First-principles data

With DFT-r2SCAN, we obtain for CaGa2P2O7 (space group R32) (cell parameters taken from CaGa2As2O7) a calculated band gap Eg of 3.7 eV.